First-principles data

Ni₂Sn₂VY [R3m, No. 160]
functional: LAK
remark: doubtful: it includes the strain energy of another functional's geometry
formation energy from the elements: -0.3 eV/atom